Calculated properties

formula & space group & case & method & remark & result \\
\hline
clean W(110) surface & - & reaction Hf(NEtMe)4 → C12H31HfN4* + H* (by C-H scission; Hf(NEtMe)4 = tetrakis(ethylmethylamido)hafnium) at a full inhibitor layer of butanal (bound by butanal → C4H7O* + ½ H2; 4.0 per nm²), A = 1.48 nm² per cell & optB88-vdW//r²SCAN+rVV10 & not checked against measurements; an unconfirmed saddle & transition-state energy (relative to the separated reactants) 1.21 eV; activation barrier (from the adsorbed state) 2.13 eV; shift of the transition-state energy by the inhibitor (inhibited less uninhibited surface, each at its best site) 3.93 eV \\
clean Mo(110) surface & - & C atom (bonded to 3 H and Si; one of 2 alike) of intact adsorbed SiMe2(NMe2)2, coverage 0.89 × 10¹⁴ cm⁻² & PBEsol ΔSCF on r²SCAN+rVV10 geometries & not checked against measurements; at best metastable, as a reacted form is lower; the hole is probably overscreened in this small cell & core-level C 1s binding-energy shift (relative to C bonded to 3 H and Si in gaseous SiMe2(NMe2)2, after adding the adsorbate-free surface's work function) -0.22 eV \\
an O vacancy in amorphous In-Ga-Zn oxide (In:Ga:Zn = 10:1:1) & - & 177-atom sample no. 3 & HISS & a learned potential made the glass; not checked against measurements; the highest saddle's energy is only estimated; corrected for the glass's own relaxation & long-range migration barrier from the deepest site (charge +2) 1.47 eV \\
Cu2O(100) with 5.6 bridging OH/nm² (model of native copper oxide) & - & tetrakis(dimethylamido)hafnium adsorbed on a full inhibitor layer of aniline (bound by aniline + OH* → C6H6N* + H2O; 4.2 per nm²), less one molecule per cell,, A = 1.43 nm² per cell & transition-state theory on HSE06-D3(BJ)//r²SCAN+rVV10 & not checked against measurements; with estimated vibrations & Arrhenius activation energy of molecular desorption (250 °C) 0.89 eV; log10 of the rate constant of molecular desorption in s⁻¹ (150 °C) 8.4; log10 of the rate constant of molecular desorption in s⁻¹ (250 °C) 10.5; log10 of the rate constant of molecular desorption in s⁻¹ (350 °C) 11.9 \\
gaseous Mo(tBu)F5 & - & name: (tert-butyl)pentafluoromolybdenum & ωB97M-V//ωB97X-D3(BJ) & - & Mo 4d share of the extra electron's orbital in the relaxed anion 70 %; F 2p share of the extra electron's orbital in the relaxed anion 23 %; share of the extra electron's orbital in the relaxed anion that lies outside the free atoms' occupied shells 6 %; root-mean-square radius of the extra electron's orbital in the relaxed anion 1.3 Å \\
SiO2 (silicon(IV) oxide) & P3121 & α-quartz structure, (01-11)[2-1-10] shear, all other stress components relaxed & r2SCAN meta-GGA & the indices depend on the axes' setting, which may be turned 180° about c from the usual one & distance between the Si-O neighbours that the load stretches most (at 0% shear strain) 1.613 Å; distance between the Si-O neighbours that the load stretches most (at 1.4% shear strain) 1.613 Å; distance between the Si-O neighbours that the load stretches most (at 3.5% shear strain) 1.613 Å; distance between the Si-O neighbours that the load stretches most (at 7% shear strain) 1.615 Å; distance between the Si-O neighbours that the load stretches most (at 10.5% shear strain) 1.618 Å; distance between the Si-O neighbours that the load stretches most (at 14% shear strain) 1.624 Å \\
rutile germanium(IV) oxide & P42/mnm & Mo at the Ge position (Mo_Ge), lowest formation energy configuration for each q & HSE06 hybrid DFT & not checked against measurements & transition level above valence band (+1/0) 2.45 eV; pressure coefficient of the transition level's height above the valence band (+1/0) 8 meV/GPa; pressure coefficient of the transition level's depth below the conduction band (+1/0) 45 meV/GPa \\
wurtzite-type Al0.83Sc0.17N with lanthanum substituted on 16.7% of the cation sites & - & stress-free, Al32Sc8La8N48 SQS supercell, one configuration, monodomain & DFT-LDA & not checked against measurements & elastic constant C11 226 GPa; elastic constant C12 140 GPa; elastic constant C13 115 GPa; elastic constant C33 212 GPa; elastic constant C44 61 GPa \\
adsorbed SiH4 on fluorinated bixbyite-phase Y2O3(111) with a bridging F density of 3.1 nm⁻² & - & coverage 0.52 × 10¹⁴ cm⁻², molecular state & RPA+rSE@PBEsol//r²SCAN+rVV10 & not checked against measurements & adsorption energy (negative if bound) -0.58 eV \\
wurtzite-type BeO with magnesium substituted on 8.33% of the cation sites & - & no applied stress, one SQS realization with cell contents Be44Mg4O48 & r²SCAN+rVV10 & - & mean Born effective charge of Be (perpendicular to c) 1.81 e; mean Born effective charge of Be (along c) 1.87 e; mean Born effective charge of Mg (perpendicular to c) 1.90 e; mean Born effective charge of Mg (along c) 2.02 e; mean Born effective charge of O (perpendicular to c) -1.82 e; mean Born effective charge of O (along c) -1.88 e \\
the reaction CH3NH2* → CH2NH2* + H* on Si-terminated MnP-type RhSi(011) (axes b < a < c) & - & - & optB88-vdW//rev-vdW-DF2 & not checked against measurements & reaction energy (each species adsorbed separately) 0.53 eV \\
gas-phase dissociative electron attachment e⁻ + AlH(NEtMe2) → AlH⁻ + NEtMe2 & - & - & PBE0-D3(BJ)//ωB97X-D3(BJ) & not checked against measurements & thermochemical threshold energy at 0 K 0.45 eV \\
perovskite phase of KNbO3 & - & film orientation (001), biaxial strain -1%, space group Cm (No. 8), pseudocubic frame with a ≤ b & r²SCAN+rVV10 & not checked against measurements; functionals give different space groups & lattice constant a 3.967 Å; lattice constant b 3.967 Å; lattice constant c 4.066 Å; volume per formula unit 63.98 Å³; mean bond angle at the anions that join octahedra 171.9 degrees; largest deviation of a cell angle from 90° 0.1 degrees \\
TiN (titanium(III) nitride) & Fm-3m & (311) face, 15.3 Å slab, with a stepped cut in a cell of 5.18 × 5.98 Å at 107°, for the N atom 1.17 Å below the outermost atom & r2SCAN meta-GGA & r2SCAN probably overstates the clean faces' magnetism & Bader charge -1.69 e; shortest N-Ti distance 2.016 Å \\
polar orthorhombic (Pca21) Hf0.5Zr0.5O2 with Si on 3.12% of the cation sites and uncompensated vacancies on 3.12% of the O sites & - & stress-free, one quasi-random Zr16Hf15SiO62 cell & r²SCAN+rVV10 & - & volume per cation site 33.39 Å³; mean polar displacement of the anions from their fluorite sites 0.260 Å \\
Ga_Sn defect in a free-standing 1T-SnS2 monolayer & - & - & r²SCAN+rVV10 & - & most stable charge with Fermi level in mid gap -1 e \\